DFT results

According to r²SCAN+rVV10 with HSE06 band edges, PtS2 monolayer contacted by Au(111) (remark: this method failed a lab check: a barrier's change between two contacts, against spectra) has an n-type SBH of 0.834 eV and a p-type SBH of 1.816 eV. According to r²SCAN+rVV10 with HSE06 band edges, monolayer ZrS2 on Sc(0001) (remark: the sheet didn't stay whole; this method failed a lab check: a barrier's change between two contacts, against spectra) has an n-type SBH of 0.523 eV and a p-type SBH of 1.463 eV. According to r²SCAN with HSE06 band edges, InAlAs2(110) with a Cr overlayer (remark: this method failed a lab check: a barrier's change between two contacts on one III–V crystal; this method failed a lab check: a barrier's change between two nitrides or other such compounds on Si or Ge) has an n-type SBH of 0.22 eV and a p-type SBH of 1.14 eV. According to r²SCAN with HSE06 band edges, Si(100) with a Nb5Si3 overlayer, with B segregated at the interface (remark: this method failed its lab check) has an n-type SBH of 0.40 eV and a p-type SBH of 0.72 eV. At the r²SCAN with HSE06 band edges level, PdSn on InGaAs2(001) (remark: this method failed its lab check) shows an n-type SBH of 0.05 eV and a p-type SBH of 0.47 eV. According to r²SCAN+rVV10 with HSE06 band edges, a Ni2Si(101)/ZrSe3(001) Schottky contact (remark: this method failed a lab check: a barrier's change between two metals on one substrate) has an n-type SBH of 0.14 eV and a p-type SBH of 0.80 eV. According to r²SCAN+rVV10 with HSE06 band edges, a PdSb2(100)/K2UO4(001) Schottky contact (remark: this method failed a lab check: a barrier's change between two metals on one substrate) has an n-type SBH of 2.39 eV and a p-type SBH of 0.89 eV. At the r²SCAN+rVV10 with HSE06 band edges level, monolayer WSe2 on PtTe (remark: this method failed a lab check: a barrier's change between two contacts, against spectra) shows an n-type SBH of 1.25 eV and a p-type SBH of 0.499 eV.